{"formula": "molybdenum disilicide", "sg": "I4/mmm", "case": "nickel hopping between interstitial positions", "xc": "r²SCAN", "transition-state nickel magnetic moment [μ_B]": 0.0, "defect relaxation volume in the saddle-point configuration [Å³]": 19.2, "minimum Ni-Si distance at the transition state [Å]": 1.95, "minimum Ni-Mo distance at the transition state [Å]": 2.18}
{"formula": "dititanium nitride", "sg": "P42/mnm", "case": "Ni_Ti", "xc": "r²SCAN", "atomic magnetic moment of nickel [μ_B]": 0.0, "relaxation volume ΔV_rel [Å³]": -3.5, "minimum Ni-N distance [Å]": 1.98}
{"formula": "titanium mononitride", "sg": "Fm-3m", "case": "Ni substituting for Ti at the unstable stacking fault for 1/2[1-10] slip on (110)", "xc": "r²SCAN", "local magnetic moment on Ni in the site adjacent to the fault plane [μ_B]": 0.89, "magnetic moment of the nickel atom at a site remote from the fault plane [μ_B]": 1.46}
{"formula": "metallic rhodium", "sg": "Fm-3m", "case": "foreign Ni atom on the (111) crystal face, Ni dopant occupying a step-edge Rh lattice site, one dopant per 8.0 Å step length, non-reconstructed (332) vicinal slab, 12.3 Å terraces, close-packed B-step with a triangular microfacet", "xc": "RPBE on rescaled PBEsol geometries", "atomic magnetic moment of nickel [μ_B]": 0.4}
{"formula": "zirconium diboride", "sg": "P6/mmm", "case": "nickel hopping between interstitial positions", "xc": "r²SCAN", "local magnetic moment on Ni in the most stable configuration [μ_B]": 0.0, "defect-induced volume change upon relaxation, lowest-energy state [Å³]": 20.4, "shortest Ni-B distance in the lowest-energy state [Å]": 1.95}
{"formula": "titanium monocarbide", "sg": "Fm-3m", "case": "nickel diffusion by exchange with a vacancy, on the C sublattice, in a pair with one C vacancy", "xc": "r²SCAN", "local magnetic moment on Ni in the most stable configuration [μ_B]": 0.0, "defect-induced volume change upon relaxation, lowest-energy state [Å³]": 10.5, "shortest Ni-Ti distance in the lowest-energy state [Å]": 2.12, "shortest Ni-C distance in the lowest-energy state [Å]": 2.29}